Simulation summary

compound  system  theory  remark  result
non-crystalline In–Ga–Zn oxide with [In]:[Ga]:[Zn] = 2:2:1  Ga atom (bonded to 5 O at 1.84 to 2.05 Å), quenched, defect-free, sample ID 1  LAK on r2SCAN geometries  such values missed their lab check; a learned potential made the glass  quadrupole coupling C_Q of ⁷¹Ga -28.6 MHz
low-density amorphous InGaZnO4 (4.75 g/cm³)  Ga atom (bonded to 4 O; 3.04 Å from the defect) at interstitial H (charge -1; as H on metal; nearest metals Ga at 1.6 Å, In at 2.3 Å, Zn at 2.7 Å, Ga at 3.0 Å and Ga at 3.0 Å)  HSE06 on r2SCAN geometries  such values missed their lab check; a learned potential made the glass; usually not the lowest form at this charge; includes a lasting rearrangement of the glass  quadrupole coupling C_Q of ⁷¹Ga 10.2 MHz
a-GaZnO (Ga:Zn = 5:1)  Ga atom (bonded to 5 O at 1.88 to 1.95 Å), quenched, defect-free, sample ID 2  r²SCAN  such values missed their lab check; a learned potential made the glass  quadrupole coupling C_Q of ⁷¹Ga 17.5 MHz; field-gradient asymmetry η 0.19
non-crystalline In–Ga–Zn oxide with [In]:[Ga]:[Zn] = 1:3:2  Ga atom (bonded to 4 O; 2.63 Å from the defect) at an O vacancy holding one H (charge -1; as H on metal; the missing O was bonded to 1 In and 3 Ga; nearest metals Ga at 1.8 Å, Ga at 2.2 Å, In at 2.2 Å, Ga at 2.4 Å and Ga at 3.0 Å)  LAK on r2SCAN geometries  such values missed their lab check; a learned potential made the glass; metals trap two of the electrons, and in HSE06 such forms are almost never as stable as charge +1; includes a lasting rearrangement of the glass  quadrupole coupling C_Q of ⁷¹Ga 14.4 MHz
a-InGaO (In:Ga = 1:5)  Ga atom (bonded to 4 O; 3.65 Å from the defect) at interstitial H (charge +1; as a hydroxyl; nearest metals Ga at 2.4 Å, Ga at 2.6 Å, In at 2.7 Å, Ga at 2.9 Å and Ga at 3.6 Å)  LAK on r2SCAN geometries  such values missed their lab check; a learned potential made the glass  quadrupole coupling C_Q of ⁷¹Ga 17.4 MHz
non-crystalline In–Ga–Zn oxide with [In]:[Ga]:[Zn] = 3:1:1  Ga atom (bonded to 4 O; 2.92 Å from the defect) at interstitial H (charge -1; as a hydroxyl; nearest metals In at 2.7 Å, In at 2.8 Å, In at 2.9 Å, Ga at 2.9 Å and Zn at 3.1 Å)  HSE06 on r2SCAN geometries  such values missed their lab check; a learned potential made the glass; it may ionize in a larger cell; metals trap two of the electrons, and in HSE06 such forms are almost never as stable as charge +1; includes a lasting rearrangement of the glass  quadrupole coupling C_Q of ⁷¹Ga -11.8 MHz
a-GaZnO (Ga:Zn = 2:1)  Ga atom (bonded to 5 O; 3.54 Å from the defect) at an O vacancy (charge +2; the missing O was bonded to 1 Ga and 2 Zn; nearest metals Ga at 1.9 Å, Zn at 2.9 Å, Ga at 2.9 Å, Zn at 3.0 Å and Zn at 3.1 Å)  r²SCAN  such values missed their lab check; a learned potential made the glass  quadrupole coupling C_Q of ⁷¹Ga 11.3 MHz; field-gradient asymmetry η 0.81
a-InGaO (In:Ga = 1:1)  Ga atom (bonded to 4 O at 1.84 to 1.90 Å) (the lower in coupling of 2 such), quenched, defect-free, sample ID 1  LAK on r2SCAN geometries  such values missed their lab check; a learned potential made the glass; the sign means little, as η is near 1  quadrupole coupling C_Q of ⁷¹Ga -10.0 MHz
a-GaZnO (Ga:Zn = 1:1)  Ga atom (neighbours O at 1.77, 1.80 and 1.81 Å; nearest metal Zn at 2.93 Å; 2.48 Å from the defect) at an O vacancy (charge +2; the missing O was bonded to 1 Ga and 3 Zn; nearest metals Ga at 2.5 Å, Zn at 2.6 Å, Zn at 2.7 Å, Zn at 2.8 Å and Ga at 3.6 Å)  LAK on r2SCAN geometries  such values missed their lab check; a learned potential made the glass; includes a lasting rearrangement of the glass  quadrupole coupling C_Q of ⁷¹Ga 59.5 MHz; field-gradient asymmetry η 0.19
non-crystalline In–Ga–Zn oxide with [In]:[Ga]:[Zn] = 1:1:4  Ga atom (bonded to 4 O at 1.78 to 1.87 Å), quenched, defect-free, sample ID 4  HSE06 on r2SCAN geometries  such values missed their lab check; a learned potential made the glass  quadrupole coupling C_Q of ⁷¹Ga -17.7 MHz
amorphous Ga2O3  Ga atom (bonded to 4 O at 1.84 to 1.90 Å) (the higher in coupling of 2 such), defect-free, quenched sample 4  LAK on r2SCAN geometries  such values missed their lab check; a learned potential made the glass; the sign means little, as η is near 1  quadrupole coupling C_Q of ⁷¹Ga 15.2 MHz